Mg2La3Ag [C2/m], Zr substituting for La (next to 4 Ag, 6 La and 4 Mg), 1 in 12 | HISS | N(E) within ~0.4 eV of E_F: 0.827 states/eV per atom
Ta2FeB2 [P4/mbm], neutral Fe vacancy, 30-atom cell | HSE12s | N(E) within ~0.4 eV of E_F: 0.224 states/eV per atom | DOS spin polarization near E_F: -2.15 % | cell spin magnetic moment: 12.21 Bohr magnetons | max. atomic spin moment m_s: 3.145 Bohr magnetons
Ca2CoCuN2 [Pmmm] | PBEsol | N(E) within ~0.4 eV of E_F: 0.433 states/eV per atom | max. atomic spin moment m_s: 0.806 Bohr magnetons
Li4SSe [P4/mmm], substitutional P impurity at the S site, 1/4 substitution | RS-DDH | computed maximum gap around the Fermi energy: 1.607 eV | computed E_LUMO − E_HOMO: 1.167 eV | cell spin magnetic moment: 1 Bohr magnetons | max. atomic spin moment m_s: 0.326 Bohr magnetons
C4MoTa3 [Pm-3m] | PET-MAD-S 1.6 (machine-learned potential) | G_Hill: 143.0 GPa | Young's modulus (Voigt–Reuss–Hill average): 365.2 GPa | highest phonon frequency at q = 0 for the cell used in the calculation: 551.3 cm-1 | excess enthalpy over a mechanical mixture of Fm-3m TaC and Fm-3m MoC: -0.857 meV/atom | ν_H: 0.277 | longitudinal wave speed c_L in a polycrystal: 5.951 km/s
NbRb3Se2Te2 [Fmm2] | LDA | heat of formation: -0.92 eV per atom
YMn3Al4O12 [Im-3], Pb substituting for Mn, 1 in 6 | r2SCAN (remark: not the ground state) | max. atomic spin moment m_s: 3.797 Bohr magnetons
Fe2InNb [Fm-3m] | HSE06 (remark: doubtful: a missing or small moment may come from starting with too little spin, or none) | computed E_gap: 1.38 eV
BiCoCuIn [Pmc21], (010) slab, 5.5 Å thick | HSE06 (remark: doubtful: it includes the strain energy of another functional's geometry) | specific surface energy: -0.26 J/m²
Ag4CdGe2S7 [Cc], substitutional B impurity at the Ge site (site 2 of 2), 1/4 substitution | HSE06 (remark: doubtful: it includes the strain energy of another functional's geometry) | substitution energy: 1.42 eV
Hf2TiC3 [P-3m1] | r2SCAN+SOC | N(E) within ~0.4 eV of E_F: 0.137 states/eV per atom
Mn2Rh3Sb [P-3m1], (10-10) slab, 11.3 Å thick | PBEsol | N(E) within ~0.2 eV of E_F: 0.470 states/eV per atom | DOS spin polarization near E_F: 32.40 % | max. atomic spin moment m_s: 4.034 Bohr magnetons
IrMnRhTa [I-4m2], neutral Ir-on-Ta antisite, supercell of 32 atoms | PBEsol | N(E) within ~0.4 eV of E_F: 0.818 states/eV per atom | DOS spin polarization near E_F: 11.57 % | cell spin magnetic moment: 0.301 Bohr magnetons | max. atomic spin moment m_s: 2.866 Bohr magnetons
B6ClK3O10 [R3m], neutral K vacancy defect, supercell of 60 atoms | r2SCAN | mean outward relaxation of the nearest neighbours around the defect: 0.072 Å | maximum atomic displacement in the host lattice: 0.328 Å
Sc3GaO [Cmcm] | HSE06 (remark: doubtful: it includes the strain energy of another functional's geometry) | heat of formation: -1.60 eV per atom
Ga2IrPdSr [P4/nmm], (100) slab, 4.3 Å thick | PET-OMat-S (machine-learned potential) | specific surface energy: 0.75 J/m²
Co2LaZn5 [Immm], (010) slab, 3.6 Å thick | SevenNet-l3i5 (machine-learned potential) | specific surface energy: 0.96 J/m²
PS4Sb [C2221], (110) slab, 10.9 Å thick | r2SCAN (remark: doubtful: the cells may differ in a second way, such as a distortion that only some of them made, so their differences needn't come from the stated change) | computed E_g (direct): 2.310 eV
Co2FePt [I-4m2], (100) slab, 7.2 Å thick | HISS | net magnetization: 1.91 Bohr magnetons per atom
PtPdTe2Se2 [P21/c], (010) surface, 9.8 Å film | TASK | work function φ: 4.80 eV
In3Al3P5As [P1], neutral P vacancy (site 2 of 5), 24-atom cell, from the pure elements | r2SCAN | ΔE_f: 3.31 eV
CsO2Cl [Cmcm], (100) surface, 16.2 Å film | SOGGA | ionization potential: 4.57 eV
Ni7W6 [R-3m] | EAM (force field) (remark: without LO-TO splitting) | ω_max(Γ): 382 cm-1
InAu2Sb [P4/mmm], (110) surface, 5.6 Å film | rev-vdW-DF2 (remark: doubtful: it includes the strain energy of another functional's geometry) | specific surface energy: 0.56 J/m²